crystal, symmetry, system, method, remark, result
VB3 (001) surface, "C2/m, No. 12", 5.5 Å film, BLYP, doubtful: it includes the strain energy of another functional's geometry, surface energy per unit area 1.55 J/m2
scheelite-type barium tungstate, "I4_1/a, No. 88", "nickel at the tungsten position (NiW), 1 in 8", HISS, doubtful, calculated width of the largest electronic gap close to EF 2.925 eV
Hf4SnSe9Te, Cm, "sheet, 2 layers", optPBE-vdW, -, E_vac − E_CBM 5.48 eV
InNbMg2, "P4/mmm, No. 123", -, DFT (r2SCAN), -, average DOS within approximately ±0.4 eV of the Fermi level 0.360 states/eV per atom